First-principles data

At the r²SCAN level, a neutral Rb vacancy (5-fold site) in RbSO2H in C2/m (40-atom cell) shows a total spin magnetic moment of the cell of 1 μB and a largest on-site spin moment of 0.482 μB.